Calculated properties

Crystal  Symmetry  System  Theory  Result
PdRuZr$_{4}$(1 0 3) surface  P4/mmm  slab: large  r²SCAN  r2SCAN-calculated hydrogen adsorption energy ΔE_H -1.196 eV
Ti2SiC  P63/mmc  (10-10) surface  r²SCAN  r2SCAN-calculated hydrogen adsorption energy ΔE_H -0.12 eV
Ti2NbSn  Cmcm  (110) surface  r²SCAN  r2SCAN-calculated hydrogen adsorption energy ΔE_H -1.194 eV
FeYSi$_{2}$(1 1 1) surface  P2$_{1}$/m  slab: large  r²SCAN  r2SCAN-calculated hydrogen adsorption energy ΔE_H -0.33 eV; r2SCAN-calculated nitrogen adsorption energy ΔE_N -1.39 eV; r²SCAN adsorption energy difference ΔE_H* − ΔE_N* 1.06 eV
CoSc$_{3}$C$_{4}$(1 1 2) surface  Immm  -  r²SCAN  r2SCAN-calculated hydrogen adsorption energy ΔE_H -1.13 eV
Ti$_{6}$C$_{5}$(1 3 1) surface  C2/m  slab: large  r²SCAN  r2SCAN-calculated hydrogen adsorption energy ΔE_H -1.216 eV
CuFeSe2  P-42m  (001) surface, slab: large  r²SCAN  r2SCAN-calculated hydrogen adsorption energy ΔE_H 0.55 eV
Ti4CO5  C2/m  (001) surface  r²SCAN  r2SCAN-calculated hydrogen adsorption energy ΔE_H -0.52 eV
Ta$_{6}$C$_{5}$(1 0 0) surface  C2/m  slab: large  r²SCAN  r2SCAN-calculated hydrogen adsorption energy ΔE_H -1.088 eV
Au$_{4}$Cu$_{3}$(0 0 1) surface  I4/mmm  slab: large  r²SCAN  r2SCAN-calculated hydrogen adsorption energy ΔE_H 0.19 eV; r2SCAN E$_{ad}$(OOH) 4.359 eV; E$_{ads}$(H) − E$_{ads}$(OOH) (r²SCAN) -4.17 eV
Au$_{8}$Cu(3 0 1) surface  I4/mmm  slab: large  r²SCAN  r2SCAN-calculated hydrogen adsorption energy ΔE_H -0.03 eV; r2SCAN E$_{ad}$(OOH) 3.951 eV; E$_{ads}$(H) − E$_{ads}$(OOH) (r²SCAN) -3.98 eV
Sn$_{2}$Au$_{3}$La(0 1 1) surface  Immm  -  r²SCAN  r2SCAN-calculated hydrogen adsorption energy ΔE_H -0.29 eV; r2SCAN-calculated chlorine adsorption energy ΔE_Cl -1.34 eV; r²SCAN adsorption energy difference ΔE_H* − ΔE_Cl* 1.05 eV